Computed values

Crystal, Space group, System, Theory, Remark, Result
wurtzite GaN, -, "Sc–N complex (Sc_Ga–N_i), net spin 1 μB at charge +2 and 2 μB at charge +1", DD-r²SCAN + one-dimensional multiphonon theory with HSE06 coupling, "the carrier changes its orbital on the way; from an extrapolated curve; such values missed their lab check badly, and real capture can be far faster", "direct NMP hole capture cross section, 300 K, charge state +1 1.9e-17 cm²"
4H-SiC, -, "Ge–vacancy complex (Ge_Si–V_Si), on the hexagonal site of Si and the hexagonal site of Si, net spin 3 μB at charge -1 and 2 μB at charge -2, in a metastable form at charge -2", r²SCAN + one-dimensional multiphonon theory with HSE06 coupling, "the spin is unsure; the pair isn't bound at some charges; from an extrapolated curve; such values missed their lab check badly, and real capture can be far faster", "electron capture cross-section σ_n at room temperature via direct multiphonon emission, defect charge q = -1 before capture 3.9e-18 cm²"
beta-Si3N4, P63/m, "O on N's site next to a vacancy of N, on the N site with 3 Si neighbours at a mean 1.73 Å and the N site with 3 Si neighbours at a mean 1.74 Å, net spin 0 μB at charge +2 and 1 μB at charge +1, in a metastable form at charge +2", HISS + one-dimensional multiphonon theory with HSE06 coupling, "one charge is never the lowest (negative U); the pair isn't bound at some charges; other routes probably dominate; depends on where the coupling is taken; such values missed their lab check badly, and real capture can be far faster", "direct NMP hole capture cross section, 300 K, charge state +1 7.4e-22 cm²"
InGaZnO4, "P2/m, No. 10", "Sn–vacancy complex (Sn_Ga–V_In), with its cations ordered, on the In site with 6 O neighbours at a mean 2.19 Å, net spin 2 μB at charge 0 and 1 μB at charge -1", r²SCAN + one-dimensional multiphonon theory with HSE06 coupling, "one charge is never the lowest (negative U); the same atoms are lower as another defect; from an extrapolated curve; such values missed their lab check badly, and real capture can be far faster", "electron capture cross-section σ_n at room temperature via direct multiphonon emission, defect charge q = 0 before capture 1.1e-22 cm²"
monoclinic ZrO2, -, "N interstitial defect, net spin 1 μB at charge -2 and 0 μB at charge -3", HSE06 + one-dimensional multiphonon theory, "one charge is never the lowest (negative U); the carrier changes its orbital on the way; the host also self-traps holes; from an extrapolated curve; other routes probably dominate; such values missed their lab check badly, and real capture can be far faster", "direct NMP hole capture cross section, 300 K, charge state -3 5.8e-17 cm²; direct NMP hole capture cross section, 150 K, charge state -3 3.1e-17 cm²; direct NMP hole capture cross section, 450 K, charge state -3 1.2e-16 cm²; hole trapping coefficient at room temperature via direct multiphonon emission, trap charge state -3 prior to capture 3.7e-10 cm³/s; E_a of the hole-capture cross-section σ_p(T) around 300 K (initial charge state q = -3) 0.04 eV"
diamond cubic Si, "Fd-3m, No. 227", "C–Sb complex (C_Si–Sb_Si), net spin 0 μB at charge +1 and 1 μB at charge 0", DD-r²SCAN + one-dimensional multiphonon theory with HSE06 coupling, "the pair isn't bound at some charges; such values missed their lab check badly, and real capture can be far faster", "direct NMP hole capture cross section, 300 K, charge state 0 2e-16 cm²"
bixbyite In2O3, "Ia-3, No. 206", "Mg–vacancy complex (Mg_In–V_In), on the In site with 6 O neighbours at a mean 2.18 Å and the In site with 6 O neighbours at a mean 2.19 Å, net spin 4 μB at charge +2 and 3 μB at charge +1", HSE06 + one-dimensional multiphonon theory, "the same atoms are lower as another defect; from an extrapolated curve; other routes probably dominate; such values missed their lab check badly, and real capture can be far faster", "electron capture cross-section σ_n at room temperature via direct multiphonon emission, defect charge q = +2 before capture 1.1e-17 cm²; electron capture cross-section σ_n at 150 K via direct multiphonon emission, defect charge q = +2 before capture 1.4e-18 cm²; electron capture cross-section σ_n at 450 K via direct multiphonon emission, defect charge q = +2 before capture 5e-17 cm²; electron capture coefficient C_n at room temperature by direct multiphonon capture, initial charge state +2 2.8e-10 cm³/s; local Arrhenius activation energy of the electron-capture cross-section σ_n at about 300 K, trap charge +2 before capture 0.10 eV"
anatase TiO2, -, "Mg at the Ti position, net spin 2 μB at charge +2 and 1 μB at charge +1", r²SCAN + one-dimensional multiphonon theory with HSE06 coupling, "the same atoms are lower as another defect; one charge would lose its carrier to a band; the host also self-traps holes; from an extrapolated curve; such values missed their lab check badly, and real capture can be far faster", "direct NMP hole capture cross section, 300 K, charge state +1 2.4e-19 cm²"
HfZrO4, "Pc, No. 7", "Ta at the Hf position, net spin 1 μB at charge -2 and 0 μB at charge -3", r²SCAN + one-dimensional multiphonon theory with HSE06 coupling, "one charge is never the lowest (negative U); a lower electronic state was found; the carrier changes its orbital on the way; such values missed their lab check badly, and real capture can be far faster", "electron capture cross-section σ_n at room temperature via direct multiphonon emission, defect charge q = -2 before capture 4.7e-21 cm²"
ZB GaAs, -, "Bi at the Ga position, net spin 1 μB at charge +1 and 0 μB at charge 0", r²SCAN + one-dimensional multiphonon theory with HSE06 coupling, "other routes probably dominate; such values missed their lab check badly, and real capture can be far faster", "electron capture cross-section σ_n at room temperature via direct multiphonon emission, defect charge q = +1 before capture 4.8e-17 cm²"
beta-Ga2O3, -, "S–vacancy complex (S_O–V_O), on the O site with 3 Ga neighbours at a mean 1.91 Å and the O site with 3 Ga neighbours at a mean 1.91 Å, net spin 1 μB at charge +1 and 0 μB at charge 0, in a metastable form at charge 0", HISS + one-dimensional multiphonon theory with HSE06 coupling, "one charge is never the lowest (negative U); one vibration describes it poorly; near or past the s-wave limit, so it only shows fast capture; such values missed their lab check badly, and real capture can be far faster", "electron capture cross-section σ_n at room temperature via direct multiphonon emission, defect charge q = +1 before capture 2.6e-12 cm²"
w-AlN, -, "Re at the Al position, net spin 4 μB at charge 0 and 5 μB at charge -1, in a metastable form at charge 0", HISS + one-dimensional multiphonon theory with HSE06 coupling, "such values missed their lab check badly, and real capture can be far faster", "electron capture cross-section σ_n at room temperature via direct multiphonon emission, defect charge q = 0 before capture 4.9e-18 cm²"